DFT results

formula	case	functional	remark	result
amorphous InGaZnO₄ cooled from the melt at 270 K/ps	metal atom (of those within 4 Å) whose 1s level changes most at interstitial H (charge +1)	HSE06 on r2SCAN geometries	such values missed their lab check, which had only other elements; a learned potential made the glass; some sites include a lasting rearrangement of the glass	mean magnitude of the ¹¹⁵In quadrupolar coupling constant C_Q over 8 sites where that atom is In 239 MHz; ¹¹⁵In C_Q magnitude (min. of 8 In sites) 93 MHz; highest absolute value of C_Q(¹¹⁵In) across 8 sites occupied by indium 336 MHz; ¹¹⁵In NQCC (C_Q) magnitude scatter (1σ, N = 8 In sites) 86 MHz; ¹¹⁵In C_Q magnitude (mean of the 3 sites with 5 O neighbors) 212 MHz; ¹¹⁵In C_Q magnitude (mean of the 4 sites with 6 O neighbors) 252 MHz
amorphous In-Ga-Zn oxide (In:Ga:Zn = 4:2:3)	metal with a share of the trapped electrons at interstitial H (charge -1; with two electrons trapped on metals)	HSE06 on r2SCAN geometries	such values missed their lab check, which had only other elements; a learned potential made the glass; most sites may ionize in a larger cell; some sites include a lasting rearrangement of the glass; most sites are probably less stable than at charge +1	mean magnitude of the ¹¹⁵In quadrupolar coupling constant C_Q over 28 sites where that atom is In 276 MHz; ¹¹⁵In C_Q magnitude (min. of 28 In sites) 82 MHz; highest absolute value of C_Q(¹¹⁵In) across 28 sites occupied by indium 444 MHz; ¹¹⁵In NQCC (C_Q) magnitude scatter (1σ, N = 28 In sites) 100 MHz; ¹¹⁵In C_Q magnitude (mean of the 8 sites with 3 O neighbors) 352 MHz; ¹¹⁵In C_Q magnitude (mean of the 15 sites with 4 O neighbors) 277 MHz
In-Ga-Zn oxide (amorphous, 3:1:2 metal atomic ratio)	metal atom (of those within 4 Å) whose 1s level changes most at interstitial H (charge +1)	DFT (r2SCAN)	such values missed their lab check, which had only other elements; a learned potential made the glass; some sites aren't minima in HSE06; some sites include a lasting rearrangement of the glass	mean magnitude of the ¹¹⁵In quadrupolar coupling constant C_Q over 10 sites where that atom is In 225 MHz; ¹¹⁵In C_Q magnitude (min. of 10 In sites) 120 MHz; highest absolute value of C_Q(¹¹⁵In) across 10 sites occupied by indium 326 MHz; ¹¹⁵In NQCC (C_Q) magnitude scatter (1σ, N = 10 In sites) 69 MHz; ¹¹⁵In C_Q magnitude (mean of the 4 sites with 5 O neighbors) 233 MHz; ¹¹⁵In C_Q magnitude (mean of the 6 sites with 6 O neighbors) 220 MHz